Calculated properties

crystal & theory & remark & result \\
\hline
AlHF/RhAl(110) with mixed Al/Rh termination & rev-vdW-DF2 & a bond is so stretched that an adsorbate may be little more than its pieces & shortest bond from adsorbate Al to surface Rh 2.38 Å; shortest bond from adsorbate Al to surface Al 2.92 Å; shortest bond from adsorbate H to surface Rh 1.64 Å; Al-F bond length within the adsorbate 1.66 Å \\
AlH₂(N(CH₃)₃) on the (111) surface of rhodium & rev-vdW-DF2 & - & shortest bond from adsorbate Al to surface Rh 2.35 Å; shortest bond from adsorbate H to surface Rh 1.65 Å; Al-N bond length within the adsorbate 2.00 Å; C-N bond length within the adsorbate 1.49 Å; Al-H bond length within the adsorbate 1.93 Å \\